Computed values

Crystal	System	Functional	Remark	Result
amorphous HfO2 with 6.7 OH/nm²	reaction O-H* + Hf(NEtMe)4 → O-Hf(NEtMe)3* + HNEtMe (Hf(NEtMe)4 = tetrakis(ethylmethylamido)hafnium) at a full inhibitor layer of butanethiol (bound by BuSH + OH* → C4H9S* + H2O; 3.3 per nm²), less one molecule per cell,, A = 1.19 nm² per cell	ωB97M-V//r2SCAN+rVV10	not checked against measurements; one patch of a glass that a learned potential made	apparent barrier (transition state vs. separated reactants) -1.14 eV; transition-state energy relative to the adsorbed state 0.18 eV; E_TS(inhibited) − E_TS(uninhibited), each at its best site 1.11 eV; ΔE_r for forming the adsorbed products from the non-interacting reactants -1.98 eV; reaction energy between isolated reactants and isolated products -1.61 eV
bare Ru(0001)	reaction [C2H3O2]* + AlMe3 → Me* + [C2H3O2]AlMe2* (AlMe3 = trimethylaluminium) at a full inhibitor layer of acetic acid (bound by AcOH → C2H3O2* + ½ H2; 7.6 per nm²), 1.57 nm² cell	optB88-vdW//r2SCAN+rVV10	not checked against measurements	apparent barrier (transition state vs. separated reactants) 0.96 eV; transition-state energy relative to the adsorbed state 1.74 eV
amorphous Al2O3 with 7.2 OH/nm²	reaction Si(nPr)Cl3 → SiC3H7Cl2* + Cl* (Si(nPr)Cl3 = trichloro(propyl)silane), A = 1.11 nm² per cell	optB88-vdW//r2SCAN+rVV10	r2SCAN+rVV10 missed its lab check on barriers; one patch of a glass that a learned potential made; the slab has a lower form	apparent barrier (transition state vs. separated reactants) -0.53 eV
W(110) (clean surface)	reaction Mo(NtBu)2(NMe2)2 → Mo(NtBu)2(NMe2)* + NMe2* (Mo(NtBu)2(NMe2)2 = bis(tert-butylimido)bis(dimethylamido)molybdenum) at a full inhibitor layer of ethanol (bound by EtOH → C2H5O* + ½ H2; 6.7 per nm²), less one molecule per cell,, A = 1.48 nm² per cell	rev-vdW-DF2//r2SCAN+rVV10	not checked against measurements; its electronic state is in doubt; the reference layer relaxed to a lower form	apparent barrier (transition state vs. separated reactants) 2.42 eV; transition-state energy relative to the adsorbed state 3.12 eV; E_TS(inhibited) − E_TS(uninhibited), each at its best site 7.17 eV
NH2/NH-terminated amorphous Si3N4 (4.3 NH2/nm², 4.3 NH/nm²)	reaction Ru(dmbd)(CO)3 → RuC9H10O3(NH2)* (in which the surface's Si-N bond parts, with what it took from the surface in brackets; Ru(dmbd)(CO)3 = tricarbonyl(2,3-dimethylbutadiene)ruthenium) at a full inhibitor layer of acetylacetone (enol) (bound by Hacac + NH2* → C5H7O2* + NH3; 3.4 per nm²), A = 1.16 nm² per cell	rev-vdW-DF2//r2SCAN+rVV10	not checked against measurements; from a constrained structure, not a true saddle; its edge-sharing tetrahedra may be unusually reactive; one patch of a glass that a learned potential made; other bonds change too; the slab has a lower form	apparent barrier (transition state vs. separated reactants) 3.63 eV; transition-state energy relative to the adsorbed state 4.16 eV; E_TS(inhibited) − E_TS(uninhibited), each at its best site 2.63 eV
amorphous SiO2 with 4.1 OH/nm²	reaction [C2H3O2]* + Hf(OtBu)4 → OtBu* + [C2H3O2]Hf(OtBu)3 (Hf(OtBu)4 = tetrakis(tert-butoxo)hafnium) at a full inhibitor layer of acetic acid (bound by AcOH + OH* → C2H3O2* + H2O; 3.4 per nm²), less one molecule per cell,, A = 1.45 nm² per cell	r2SCAN+rVV10	not checked against measurements; one patch of a glass that a learned potential made; the slab has a lower form	apparent barrier (transition state vs. separated reactants) -0.27 eV; transition-state energy relative to the adsorbed state 0.86 eV; ΔE_r for forming the adsorbed products from the non-interacting reactants -0.49 eV; reaction energy between isolated reactants and isolated products -0.57 eV
hydrogenated amorphous silicon carbonitride (SiCN:H) with 39% H (modelled as Si36N22C28H54)	reaction Si-CH3 + HCl → Si-Cl + CH4 of one molecule with one Si-CH3 bond, mean over 3 typical bonds	rev-vdW-DF2 on r2SCAN+rVV10 geometries	barely checked against measurements; the glass is a bond-switching model; probably about 0.2 eV too low, to judge by coupled cluster on molecules; many such bonds gave no path; at some sites a higher saddle may lie on the way	relative TS energy ΔE_TS (w.r.t. the gas-phase reactant and guest-free glass) 1.16 eV; activation energy relative to the molecule's lowest-energy state next to the bond 1.62 eV
Mo(110) (clean surface)	reaction MoOCl4 → MoOCl3* + Cl* at a full inhibitor layer of trimethoxy(propyl)silane (bound by Si(nPr)(OMe)3 → SiC5H13O2* + CH2O* + ½ H2; 2.0 per nm²), A = 1.54 nm² per cell	rev-vdW-DF2//r2SCAN+rVV10	not checked against measurements; an unconfirmed saddle; the inhibitors move aside, over an unknown barrier	apparent barrier (transition state vs. separated reactants) -3.33 eV; transition-state energy relative to the adsorbed state 0.14 eV
Cu(111) (clean surface)	reaction [C8H17S]* + Hf(NMe2)4 → NMe2* + [C8H17S]Hf(NMe2)3 (Hf(NMe2)4 = tetrakis(dimethylamido)hafnium) at a full inhibitor layer of 1-octanethiol (bound by OctSH → C8H17S* + ½ H2; 6.1 per nm²), less one molecule per cell,, A = 1.48 nm² per cell	r2SCAN+rVV10	not checked against measurements; from a constrained structure, not a true saddle	apparent barrier (transition state vs. separated reactants) 4.91 eV; transition-state energy relative to the adsorbed state 5.52 eV
hydroxylated monoclinic ZrO2(-111) with 4.5 bridging OH/nm²	reaction O-H* + HfCl4 → O-HfCl3* + HCl (first ligand exchange), A = 1.33 nm² per surface cell	rev-vdW-DF2//r2SCAN+rVV10	r2SCAN+rVV10 missed its lab check on barriers	apparent activation energy (TS relative to the separated reactants) -1.84 eV; activation energy of the reverse reaction starting from an intermediate 0.92 eV; overall energy barrier including desorption (largest rise from any state to a later one) 1.15 eV
amorphous TiO2 with 4.1 OH/nm²	reaction [C4H11O3P]* + Ru(tmm)(CO)3 → [C4H11O3P]Ru(tmm)(CO)2* + CO (Ru(tmm)(CO)3 = tricarbonyl(trimethylenemethane)ruthenium) at a full inhibitor layer of butylphosphonic acid (bound by BuPO3H2 + OH* → PC4H10O3* + H2O; 3.4 per nm²), A = 1.46 nm² per cell	optB88-vdW//r2SCAN+rVV10	not checked against measurements; an unconfirmed saddle; one patch of a glass that a learned potential made	apparent barrier (transition state vs. separated reactants) 0.72 eV; transition-state energy relative to the adsorbed state 1.67 eV
Cu2O(100) surface bearing 5.6 bridging OH groups per nm², representing the native oxide of copper	reaction Ru(tmm)(CO)3 → Ru(tmm)(CO)2* + CO (Ru(tmm)(CO)3 = tricarbonyl(trimethylenemethane)ruthenium) at a full inhibitor layer of ethanol (bound by EtOH + OH* → C2H5O* + H2O; 5.6 per nm²), less one molecule per cell,, A = 1.43 nm² per cell	optB88-vdW//r2SCAN+rVV10	not checked against measurements	apparent barrier (transition state vs. separated reactants) 1.80 eV; transition-state energy relative to the adsorbed state 2.59 eV; E_TS(inhibited) − E_TS(uninhibited), each at its best site 1.14 eV; ΔE_r for forming the adsorbed products from the non-interacting reactants 0.61 eV; reaction energy between isolated reactants and isolated products 1.75 eV
hydrogenated amorphous silicon carbide (SiC:H) with 42% H (modelled as Si40C44H60)	reaction Si-C + H2 → Si-H + H-C of one molecule with one Si-C bond, mean over 3 typical bonds	PBE0-D3(BJ) on r2SCAN+rVV10 geometries	barely checked against measurements; the glass is a bond-switching model; probably about 0.2 eV too low, to judge by coupled cluster on molecules	relative TS energy ΔE_TS (w.r.t. the gas-phase reactant and guest-free glass) 2.80 eV; activation energy relative to the molecule's lowest-energy state next to the bond 2.82 eV
AlN(0001) with 75% of the surface Al atoms bearing NH2 and 25% bearing NH3	reaction N-H* + Mo(NtBu)2(NMe2)2 → N-Mo(NtBu)2(NMe2)* + HNMe2 (Mo(NtBu)2(NMe2)2 = bis(tert-butylimido)bis(dimethylamido)molybdenum), A = 1.00 nm² per cell	optB88-vdW//r2SCAN+rVV10	r2SCAN+rVV10 missed its lab check on barriers; a lower path may exist; the polar slab has an unscreened field	apparent barrier (transition state vs. separated reactants) 0.06 eV
bare TiN(100)	reaction [C2H3O2]* + HfCl4 → Cl* + [C2H3O2]HfCl3* at a full inhibitor layer of acetic acid (bound by AcOH → C2H3O2* + ½ H2; 5.6 per nm²), 1.78 nm² cell	optB88-vdW//r2SCAN+rVV10	not checked against measurements; from a constrained structure, not a true saddle	apparent barrier (transition state vs. separated reactants) 0.87 eV; transition-state energy relative to the adsorbed state 1.36 eV
Ru(0001) surface covered by disordered RuO2 with 3.8 OH/nm² (Ru native-oxide model)	reaction [C6H6N]* + HfCl4 → Cl* + [C6H6N]HfCl3 at a full inhibitor layer of aniline (bound by aniline + OH* → C6H6N* + H2O; 3.8 per nm²), A = 1.57 nm² per cell	optB88-vdW//r2SCAN+rVV10	not checked against measurements; from a constrained structure, not a true saddle; its electronic state is in doubt; one patch of a glass that a learned potential made; the products lie above the transition state	apparent barrier (transition state vs. separated reactants) 0.36 eV
amorphous Hf2Si2O5N2 network	reaction Si-N + H2O → Si-OH + H-N of one molecule with one Si-N bond, at one 1.78 Å bond picked for a low transition state and for a low product, with the attacked Si bonded to 3 O and 1 N, and the leaving N to 3 Si at angles of 116° and 120° to the bond	r2SCAN+rVV10	barely checked against measurements; a learned potential made the glass; probably about 0.2 eV too low, to judge by coupled cluster on molecules; the search is unsure in glasses with a metal	relative TS energy ΔE_TS (w.r.t. the gas-phase reactant and guest-free glass) -0.28 eV; activation energy relative to the molecule's lowest-energy state next to the bond 0.17 eV
amorphous Si2N2O network	reaction Si-O + HF → Si-F + H-O of one molecule with one Si-O bond, arithmetic mean across 3 typical bonds	PBE0-D3(BJ) on r2SCAN+rVV10 geometries	barely checked against measurements; a learned potential made the glass; probably about 0.2 eV too low, to judge by coupled cluster on molecules; at some sites the attacked bond doesn't fully break; at some sites a higher saddle may lie on the way	relative TS energy ΔE_TS (w.r.t. the gas-phase reactant and guest-free glass) 1.68 eV; activation energy relative to the molecule's lowest-energy state next to the bond 1.73 eV
organosilicate glass (SiCOH) with CH2 as a quarter of its bridges (modelled as Si32C16O48H32)	reaction Si-O + HBr → Si-Br + H-O of one molecule with one Si-O bond, at one 1.63 Å bond picked for a low transition state, with the attacked Si bonded to 3 O and 1 C, and the leaving O to 2 Si at an angle of 130° to the bond	r2SCAN on r2SCAN+rVV10 geometries	barely checked against measurements; the glass is a bond-switching model; probably about 0.2 eV too low, to judge by coupled cluster on molecules; the attacked bond doesn't fully break	relative TS energy ΔE_TS (w.r.t. the gas-phase reactant and guest-free glass) 1.12 eV; activation energy relative to the molecule's lowest-energy state next to the bond 1.09 eV